TiNb4C4 (I4/m), under uniaxial strain of -2% in the [110] direction
functional: PET-MAD-S 1.6 (machine-learned potential)
volume per atom: 12.1 A^3/atom

Nb3B2 (P4/mbm), under uniaxial strain of +1% in the [110] direction
functional: PET-MAD-S 1.6 (machine-learned potential)
energy difference ΔE with respect to the unstrained lattice: 1.266 meV/atom
uniaxial normal stress (compression negative): 3.270 GPa

TiSi3C4 (Amm2)
functional: HSE06 hybrid DFT
calculated band gap E_g: 2.38 eV

NbMnAl (P6_3/mmc), ↑↓↑↓ spin stacking of (0001) planes
functional: MS0
density of states within about 0.4 eV of the Fermi energy: 1.094 states/eV per atom
maximum local spin moment: 2.599 μB